compound	case	theory	remark	ΔΔE_ads vs. clean surface (positive = weaker binding) [eV]
Al(CH3CH(CH2)CH3)3 adsorbed on Al/Sc-terminated Al3Sc(111) precovered with 2.0 (MeCp) per nm²	surface cell area 2.03 nm²	RPBE//rev-vdW-DF2	the same calculation in rev-vdW-DF2 missed its lab check on clean surfaces; it binds differently on the clean surface	1.27
NiCp(NO) adsorbed on Ni-terminated δ-Ni2Si(100) (axes b < a < c) precovered with 13.4 Si per nm²	surface cell area 1.05 nm²	rev-vdW-DF2	this method missed its lab check on clean surfaces; an adsorbed state may be short-lived; an adsorbate's ring lies on the surface, and has nearly left its metal; it binds differently on the clean surface	0.15
CHOH* on Ru(0001) bearing 1.3 pre-adsorbed 1,3-cyclohexadiene (chd) molecules per nm²	1.59 nm² cell, chd: 1,3-cyclohexadiene	r²SCAN+rVV10//rev-vdW-DF2	the same calculation in rev-vdW-DF2 missed its lab check on clean surfaces; an adsorbed state may be short-lived; the search may have missed a lower arrangement of the layer; the clean surface's cell may differ in width	0.01
SiH2I2 adsorbate on RuSi(110) in the CsCl structure, terminated by both Ru and Si, carrying 12.3 preadsorbed O per nm²	surface cell area 0.97 nm²	RPBE//rev-vdW-DF2	the same calculation in rev-vdW-DF2 missed its lab check on clean surfaces; the surface itself rearranges; the layer rearranges into a lower form than its reference; it may split as it lands; the search may have missed a lower arrangement of the layer; may include a further rebuilding of the surface; it binds differently on the clean surface	1.14
HCOOH adsorbed on Mo(110) with a precoverage of 2.9 (CH3)3CN nm⁻²	surface cell area 1.75 nm²	optB88-vdW//rev-vdW-DF2	the same calculation in rev-vdW-DF2 missed its lab check on clean surfaces; the clean surface's cell may differ in width	0.42
O2 adsorbed on Rh(211) with a precoverage of 2.8 CH2CHCH2 nm⁻²	surface cell area 1.07 nm²	r²SCAN+rVV10//rev-vdW-DF2	the same calculation in rev-vdW-DF2 missed its lab check on clean surfaces; an adsorbed state may be short-lived; it may split as it lands; the slab's lower magnetic state isn't used	0.29
SiH3SiHSiH3 adsorbed on Co/Si-terminated CoSi(100) precovered with 1.9 (Cp) per nm²	1.56 nm² cell	rev-vdW-DF2	this method missed its lab check on clean surfaces; the clean surface's cell may differ in width	0.31
SiH3N(CH3)2 adsorbed on Si-terminated tetragonal MoSi2(112) precovered with 3.6 (Cp) per nm²	surface cell area 1.65 nm²	r²SCAN+rVV10//rev-vdW-DF2	the same calculation in rev-vdW-DF2 missed its lab check on clean surfaces; the search may have missed a lower arrangement of the layer; the clean surface's cell may differ in width; it binds differently on the clean surface	0.94